First-principles data

MgEuCs2Sb2 [#115]
functional: hybrid DFT (HSE06)
calculated min. direct gap: 1.56 eV

K4O12Br [#204]
functional: DFT (r2SCAN)
calculated min. direct gap: 0.62 eV

GaSF [#58]
functional: hybrid DFT (HSE06)
calculated min. direct gap: 4.42 eV
calculated energy gap including spin-orbit interaction: 4.42 eV

Ba3Bi2RuO9 [P-1]
functional: hybrid DFT (HSE06)
calculated min. direct gap: 1.33 eV

CdK4AsP [#160]
functional: hybrid DFT (HSE06)
calculated min. direct gap: 1.48 eV
calculated energy gap including spin-orbit interaction: 1.39 eV

Be2Cs2AsP [#8]
functional: r2SCAN+rVV10
calculated min. direct gap: 2.18 eV

C17H11N3O3 [#4]
functional: hybrid DFT (HSE06)
calculated min. direct gap: 2.73 eV
calculated energy gap including spin-orbit interaction: 2.69 eV

K2TiF8 [C2/m]
functional: hybrid DFT (HSE06)
calculated min. direct gap: 5.83 eV
calculated energy gap including spin-orbit interaction: 5.82 eV

GaV4Te4Se4 [F-43m]
functional: hybrid DFT (HSE06)
calculated min. direct gap: 1.21 eV

VLa3PbO8 [#63]
functional: hybrid DFT (HSE06)
calculated min. direct gap: 4.02 eV
calculated energy gap including spin-orbit interaction: 3.89 eV
calculated smallest same-k valence-to-conduction gap with SOC: 3.98 eV

NiCoCrO4 [P4122]
functional: hybrid DFT (HSE06)
calculated min. direct gap: 1.71 eV

MnZn4Te4Se [#82]
functional: hybrid DFT (HSE06)
calculated min. direct gap: 2.44 eV
calculated energy gap including spin-orbit interaction: 2.24 eV

Cd2TeSe [#115]
functional: hybrid DFT (HSE06)
calculated min. direct gap: 1.35 eV
calculated energy gap including spin-orbit interaction: 1.11 eV
calculated smallest same-k valence-to-conduction gap with SOC: 1.11 eV

FeSr2O3I [#129]
functional: r2SCAN+U+rVV10
calculated min. direct gap: 2.59 eV
calculated energy gap including spin-orbit interaction: 2.25 eV

C16H28CuN4O14 [#2]
functional: r2SCAN+rVV10
calculated min. direct gap: 2.23 eV

ZnAcGeI [#166]
functional: hybrid DFT (HSE06)
calculated min. direct gap: 0.98 eV
calculated energy gap including spin-orbit interaction: 0.81 eV
calculated smallest same-k valence-to-conduction gap with SOC: 0.93 eV